According to r²SCAN, BaPtAsO6 [P312, #149] has a solar absorptance at zero transmittance of 85 %, a luminous transmittance of a 10 nm thick film of 85 % and an avg. Im ε_inter for λ from 800 to 2500 nm of 1.8.

At the r²SCAN level, Hf2GaSb3 [P-4m2] shows a ħω_p of 4.10 eV, an RMS Fermi velocity of 6.57 ×10⁵ m/s, an electrical resistivity times electron MFP of 20.8 ×10⁻¹⁶ Ω m², a minimum plasma frequency of 2.15 eV, a maximum Drude plasma frequency of 4.78 eV and a resistivity scaling figure of merit ρλ for the best axis of 15.3 ×10⁻¹⁶ Ω m².